Simulation summary

Calculations on ordered NaAlS0.5Se1.5 [C2] (with the lattice vectors of Ag2Al2SSe3) with PBEsol yield a computed bandgap energy of 3.0 eV.
With r2SCAN0, we obtain for Ba3Ga2O6 [I4/mmm] a computed minimum vertical band gap of 3.940 eV.
With r2SCAN, we obtain for Sr2BaBN3 [P4/mmm] a volume of 19 Å³ per atom.
With RPA@r2SCAN, we obtain for MoSiC2 [R3m] an E_f of 0.3 eV per atom.
With PBEsol, we obtain for Ti3CuZn2 [P4/mmm] (remark: doubtful) a net magnetization of 0.1 Bohr magnetons per atom.
With PBEsol, we obtain for Rh2SnPb3 [Pn-3m] an E_f of -0.1 eV per atom.
With EAM (force field), we obtain for MoPt2-type WPt2 (-2.25% strain applied along the [100] axis) a total energy per atom referenced to zero strain of 4.534 meV per atom and an applied uniaxial stress (σ > 0 for tension) of -4.292 GPa.
With r2SCAN, we obtain for Ag2CuMg [Pmm2] an E_f of 0.0 eV per atom.